diffusion of the pair of substitutional S and a vacancy on Sc sites along the Σ5 (210)[001] symmetric tilt grain boundary in L12 Al3Sc by RPBE (remark: not checked against measurements) → defect segregation energy with respect to bulk Al₃Sc (negative = bound) -1.15 eV
diffusion of the pair of substitutional S and a vacancy on Al sites along the coincidence interface of Al3Sc(111) with two sheets of graphene, coincidence lattice of 3:16 surface meshes, azimuthal rotation 30°, graphene strained by 1.8% and 1.8% by rev-vdW-DF2 (remark: the same calculation in r2SCAN missed its lab check; an idealized interface) → defect segregation energy with respect to bulk Al₃Sc (negative = bound) -1.72 eV